Calculated properties

HfO2/nitrided SiO2 on Si(001), Hf atom (bonded to 7 O at 2.04 to 2.25 Å; 4.9 Å into the amorphous HfO2 from the SiO2/HfO2 interface nearest the channel's lower face) in a stack by HSE06 (remark: one small model of the interface) → ground-state Hf partial charge from intrinsic atomic orbitals 1.58 e
Mn diffusion along the bcc Mo Σ3[1$\bar{1}$0](112) STGB by PBEsol (remark: the same calculation in r2SCAN missed its lab check) → solute segregation energy from the preferred site in bulk molybdenum (negative for binding) -0.14 eV